According to transition-state theory on r2SCAN+rVV10, MoCl5 adsorbed on a full inhibitor layer of butanethiol (bound by BuSH → C4H9S* + ½ H2; 6.1 per nm²) on clean (110) surface of tungsten (1.48 nm² cell) (remark: not checked against measurements; each molecule is taken to wait as the bound ion; the adsorbed precursor is ionized, so this holds only at about one per cell; with estimated vibrations) has an Arrhenius E_des for intact molecular desorption at 400 °C of 1.47 eV, a log10(A_des / s⁻¹) for molecular desorption at 400 °C of 16.8, a log10 of the first-order rate constant for molecular desorption in s⁻¹ at 250 °C of 2.6, a log10 of the first-order rate constant for molecular desorption in s⁻¹ at 400 °C of 5.8 and a log10 of the first-order rate constant for molecular desorption in s⁻¹ at 550 °C of 7.8.